Crystal	Case	Theory	Remark	Result
gas-phase reaction GeH3(NEt2) → GeH3(NHEt) + C2H4	-	CCSD(T)//PBE0-D3(BJ)	not checked against measurements	ΔH^‡(298 K), single step 266.5 kJ mol⁻¹
the gas-phase reaction AsH2(nPr) → AsH3 + propene	-	r²SCAN-D4//PBE0-D3(BJ)	not checked against measurements	ΔH^‡(298 K), single step 237.4 kJ mol⁻¹
gas-phase reaction CH3F → CHF + H2	-	CCSD(T)//ωB97M-V	the same calculation in ωB97M-V missed its lab check on main-group barriers	ΔH‡_298 (single step) 402.0 kJ mol⁻¹
gas-phase reaction GaMe2(OEt) → GaMe2(OH) + C2H4	-	PBE0-D3(BJ)	not checked against measurements	ΔH^‡(298 K), single step 255.6 kJ mol⁻¹; ΔS‡ (298 K, 1 bar), one step 9 J/(mol K)
gas-phase reaction Ti(NEtMe)4 → TiH(NEtMe)3 + MeN=CHMe	-	ωB97M(2)//PBE0-D3(BJ)	not checked against measurements	ΔH^‡(298 K), single step 177.4 kJ mol⁻¹
gas-phase reaction Al(CH3)BrCl → AlBr + CH3Cl	-	CCSD(T)//PBE0-D3(BJ)	the same calculation in ωB97M-V missed its lab check on main-group barriers	ΔH‡_298 (single step) 431.3 kJ mol⁻¹
gas-phase reaction WF6 + SiH3OH → W(OSiH3)F5 + HF	second reactant: a molecular model of a lone silanol, in its smallest model; surface modeled: silica	CCSD(T)//ωB97X-D3(BJ)	not checked against measurements; its basis overbinds saddles with such heavy atoms, so the barrier is probably too low	enthalpic barrier at 298 K from infinitely separated reactants along the singlet reaction path 50.7 kJ mol⁻¹
gas-phase protolysis Ir(MeCp)(chd) + HCOOH → Ir(HCOO)(chd) + MeCpH	MeCpH: 1-methylcyclopentadiene, chd: 1,3-cyclohexadiene	PBE0-D3(BJ)//ωB97X-D3(BJ)	the same calculation in ωB97M-V missed its lab check on activation energies; the saddle lies below the separated products	enthalpic barrier at 298 K from infinitely separated reactants along the singlet reaction path 125.4 kJ mol⁻¹
gas-phase oxygen transfer Ru(C2H5)Cp(CO) + N2O → RuO(C2H5)Cp(CO) + N2	-	ωB97M-V//ωB97X-D3(BJ)	this method missed its lab check on activation energies	enthalpic barrier at 298 K from infinitely separated reactants along the singlet reaction path 127.4 kJ mol⁻¹
gas-phase protolysis Cu(acac)2 + N2H4 → Cu(NH2NH)(acac) + Hacac	Hacac: acetylacetone (enol), acac: acetylacetonate	PBE0-D3(BJ)//ωB97X-D3(BJ)	the same calculation in ωB97M-V missed its lab check on activation energies; the saddle lies below the separated products	enthalpy of activation at 298 K (doublet pathway, from separated reactants) 43.0 kJ mol⁻¹
gas-phase reaction In(NMe2)3 + H2O → In(NMe2)2(OH) + HNMe2	-	PBE0-D3(BJ)	not checked against measurements; the saddle lies below the separated products; the reactants first form a complex; the barrier from the reactants' complex may be much higher	enthalpy of activation at 298 K (one step, relative to separated reactants) -49.7 kJ mol⁻¹; activation entropy ΔS‡ at 298 K and 1 bar, elementary step, referenced to the isolated reactants -157 J/(mol K)
gas-phase reaction NH3 + SiH(OSiH3)3 → H2 + Si(NH2)(OSiH3)3	second reactant: a molecular model of a hydride; surface modeled: silica	PBE0-D3(BJ)//ωB97X-D3(BJ)	not checked against measurements	enthalpic barrier at 298 K from infinitely separated reactants along the singlet reaction path 123.3 kJ mol⁻¹
gas-phase ligand exchange Ni(CH2CHCH2)Cp + Zn(C2H5)2 → Ni(C2H5)Cp + Zn(CH2CHCH2)(C2H5)	-	PW6B95-D3(BJ)//ωB97X-D3(BJ)	not checked against measurements; the saddle lies below the separated products	enthalpic barrier at 298 K from infinitely separated reactants along the singlet reaction path 5.2 kJ mol⁻¹
the gas-phase silylation MoOCl3 + Si2H6 → MoO(SiH3)Cl2 + SiH3Cl	-	PBE0-D3(BJ)//ωB97X-D3(BJ)	not checked against measurements	enthalpy of activation at 298 K (doublet pathway, from separated reactants) 74.3 kJ mol⁻¹
the gas-phase abstraction SiH2Cl2 + H → SiHCl2 + H2	-	ωB97M-V//ωB97X-D3(BJ)	this method missed its lab check on activation energies	enthalpy of activation at 298 K (doublet pathway, from separated reactants) 14.1 kJ mol⁻¹
bimolecular gas-phase exchange GeH$_{4}$ + Al(CH$_{3}$)$_{3}$ → GeH$_{3}$CH$_{3}$ + AlH(CH$_{3}$)$_{2}$	-	r²SCAN-D4//ωB97X-D3(BJ)	not checked against measurements	enthalpic barrier at 298 K from infinitely separated reactants along the singlet reaction path 99.0 kJ mol⁻¹
gas-phase reaction Al(N(CH3)2)2Br → AlH(N(CH3)2)Br + CH3NCH2	-	ωB97M(2)//PBE0-D3(BJ)	the same calculation in ωB97M-V missed its lab check on main-group barriers	ΔH‡_298 (single step) 180.0 kJ mol⁻¹
gas-phase reaction Si(CH3)2(N(CH3)2)2 + cyclo[OSiH2OSiH2OSiH2] → Si(CH3)2(N(CH3)2)(OSiH2OSiH2OSiH2N(CH3)2)	second reactant: a molecular model of a siloxane ring of three Si; surface modeled: silica	PW6B95-D3(BJ)//ωB97X-D3(BJ)	not checked against measurements	enthalpic barrier at 298 K from infinitely separated reactants along the singlet reaction path 44.1 kJ mol⁻¹
gas-phase reaction Cd(OtBu)2 → Cd(OH)(OtBu) + Me2C=CH2	-	CCSD(T)//PBE0-D3(BJ)	not checked against measurements	ΔH^‡(298 K), single step 250.2 kJ mol⁻¹
gas-phase reaction Ir(C5Me5)(C2H4)2 + NH3 → Ir(NH2)(C2H4)2 + C5Me5H	-	ωB97M-V	not checked against measurements; the saddle lies below the separated products; the barrier from the reactants' complex may be much higher	enthalpy of activation at 298 K (one step, relative to separated reactants) 209.7 kJ mol⁻¹; single-step Gibbs energy of the transition state relative to separated reactants at 298 K and 1 bar 261 kJ mol⁻¹; single-step Gibbs energy of the transition state relative to separated reactants at 500 K and 1 bar 296 kJ mol⁻¹; single-step Gibbs energy of the transition state relative to separated reactants at 700 K and 1 bar 331 kJ mol⁻¹; activation entropy ΔS‡ at 298 K and 1 bar, elementary step, referenced to the isolated reactants -171 J/(mol K)
addition reaction RuOF$_{4}$ + CH$_{3}$OH → Ru(CH$_{3}$O)(OH)F$_{4}$ in the gas phase	-	PBE0-D3(BJ)//ωB97X-D3(BJ)	not checked against measurements; spin-contaminated	enthalpic barrier at 298 K from infinitely separated reactants along the triplet reaction path 69.0 kJ mol⁻¹
the gas-phase reaction Cu(hfac)(vtms) + H2 → CuH(vtms) + Hhfac	hfac: hexafluoroacetylacetonato, vtms: vinyltrimethylsilane	r²SCAN-D4//ωB97M-V	not checked against measurements; the saddle lies below the separated products; oxidative addition wasn't searched	enthalpy of activation at 298 K (one step, relative to separated reactants) 111.8 kJ mol⁻¹
the gas-phase protolysis Zn(C2H5)2 + HI → Zn(C2H5)I + C2H6	-	ωB97M-V//ωB97X-D3(BJ)	this method missed its lab check on activation energies	enthalpic barrier at 298 K from infinitely separated reactants along the singlet reaction path 21.7 kJ mol⁻¹
the gas-phase reaction AsH2(OiPr) → AsH3 + Me2CO	-	CCSD(T)//PBE0-D3(BJ)	not checked against measurements	ΔH^‡(298 K), single step 274.1 kJ mol⁻¹
gas-phase reaction AsEt3 + H2O → AsEt2(OH) + C2H6	-	r²SCAN-D4//PBE0-D3(BJ)	not checked against measurements; the barrier from the reactants' complex may be much higher	enthalpy of activation at 298 K (one step, relative to separated reactants) 234.3 kJ mol⁻¹
bimolecular gas-phase exchange MoOCl$_{4}$ + SiH(CH$_{3}$)$_{3}$ → MoH(O)Cl$_{3}$ + SiCl(CH$_{3}$)$_{3}$	-	PW6B95-D3(BJ)//ωB97X-D3(BJ)	not checked against measurements	enthalpic barrier at 298 K from infinitely separated reactants along the singlet reaction path 39.7 kJ mol⁻¹
gas-phase reaction SiF3(NiPr2) → SiHF3 + iPrN=CMe2	-	CCSD(T)//PBE0-D3(BJ)	not checked against measurements	ΔH^‡(298 K), single step 285.2 kJ mol⁻¹
gas-phase reaction BH3 → BH + H2	-	ωB97M-V	not checked against measurements	ΔH^‡(298 K), single step 354.2 kJ mol⁻¹; single-step barrier height in Gibbs free energy at 298 K and 1 bar 347 kJ mol⁻¹; single-step barrier height in Gibbs free energy at 500 K and 1 bar 342 kJ mol⁻¹; single-step barrier height in Gibbs free energy at 700 K and 1 bar 337 kJ mol⁻¹; ΔS‡ (298 K, 1 bar), one step 23 J/(mol K)
gas-phase reaction Zr(CH3O)(MeCp)2(CH3) → Zr(cyclo[C(CH2)CHCHCHCH])(MeCp)(CH3) + CH3OH	-	ωB97M-V//PBE0-D3(BJ)	this method missed its lab check on main-group barriers; the saddle lies below the separated products	ΔH‡_298 (single step) 190.4 kJ mol⁻¹
gas-phase reaction CH2ICHO → CH2CO + HI	-	RPBE//ωB97M-V	the same calculation in ωB97M-V missed its lab check on main-group barriers	ΔH‡_298 (single step) 152.3 kJ mol⁻¹
silylation channel of the gas-phase In(CH$_{3}$)$_{3}$ + SiHCl$_{3}$ reaction leading to In(SiCl$_{3}$)(CH$_{3}$)$_{2}$ + CH$_{4}$	-	r²SCAN-D4//ωB97X-D3(BJ)	not checked against measurements	enthalpic barrier at 298 K from infinitely separated reactants along the singlet reaction path 106.8 kJ mol⁻¹
the gas-phase reaction Si2H6 + HF → SiH3F + SiH4	-	r²SCAN-D4//PBE0-D3(BJ)	not checked against measurements; the barrier from the reactants' complex may be much higher	enthalpy of activation at 298 K (one step, relative to separated reactants) 123.5 kJ mol⁻¹